Calculated properties

Within DFT (PBEsol), Re diffusion along the symmetrical [1-10] tilt boundary (Σ = 3, (112) boundary plane) in body-centred cubic Mo (remark: the same calculation in r2SCAN missed its lab check) is found to have an Em of the Re–vacancy complex on Mo sites, ∥ [1-10] of 1.54 eV and an Em of the Re–vacancy complex on Mo sites, ∥ [11-1] of 1.35 eV.